With MACE-MPA-0 (machine-learned potential), we obtain for MoWFe2Ga4Ge4 (I-42m) (remark: doubtful: the cell and its end members may not have kept one structure) an energy of mixing ΔE$_{mix}$ (reference states: MoFeGa$_{2}$Ge$_{2}$ and WFeGa$_{2}$Ge$_{2}$, both in space group P$\bar{4}$m2) of -0.395 meV per atom.